compound, symmetry, case, method, computed electronic band gap [eV]
Tl2HgSiSe4, I-42m, +3% biaxial strain in the (100) plane, hybrid DFT (HSE06), 1.62
orthorhombic PdRb2F3Cl, Amm2, +4.5% shear strain between [001] and [010], ωB97X, 8.99
AgH3N3C3O3Cl, R3m, -, hybrid DFT (HSE06), 5.63
cubic Li2RbSb, Fm-3m, -, hybrid DFT (HSE06), 1.70